{"compound": "baddeleyite (zirconium(IV) oxide)", "system": "point defect Vac(Zr), in the growth that favours it most", "method": "r2SCAN with HSE06 band edges", "remark": "further charges may be stable", "formation energy E_f of the defect with charge +2 for a Fermi level at the top of the valence band [eV]": 5.24, "formation energy E_f of the defect with charge +1 for a Fermi level at the top of the valence band [eV]": 5.39, "formation energy E_f of the defect with charge 0 for a Fermi level at the top of the valence band [eV]": 6.28, "formation energy E_f of the defect with charge -1 for a Fermi level at the top of the valence band [eV]": 8.19, "formation energy E_f of the defect with charge -2 for a Fermi level at the top of the valence band [eV]": 10.20, "formation energy E_f of the defect with charge -4 for a Fermi level at the top of the valence band [eV]": 13.87}
{"compound": "HfS2", "space_group": "P63/mmc", "system": "Ta on Hf's site", "method": "r2SCAN+rVV10 with HSE06 band edges", "remark": "further charges may be stable", "PL FWHM (300 K, hole capture, initial charge 0) [eV]": 0.31}
{"compound": "Na2Te2O5", "space_group": "C2/c", "system": "F on O's site, site 8f at 0.15 0.5 0.25", "method": "r2SCAN with HSE06 band edges", "ZPL position for hole capture by a center of charge -1 [eV]": 2.39, "d_FC (hole capture, initial charge state -1) [eV]": 1.56, "average phonon energy for hole capture in charge state -1 [meV]": 29, "classical activation energy for non-radiative capture of a hole by the defect with charge -1 [eV]": 0.11, "PL peak position for radiative hole capture by the -1 charge state [eV]": 0.82, "PL FWHM (300 K, hole capture, initial charge -1) [eV]": 0.70}
{"compound": "spinel magnesium scandium selenide", "space_group": "Fd-3m", "system": "point defect Co(Mg)", "method": "r2SCAN with HSE06 band edges", "ZPL position for hole capture by a center of charge -1 [eV]": 1.79, "d_FC (hole capture, initial charge state -1) [eV]": 0.20, "PL peak position for radiative hole capture by the -1 charge state [eV]": 1.59, "PL FWHM (300 K, hole capture, initial charge -1) [eV]": 0.24}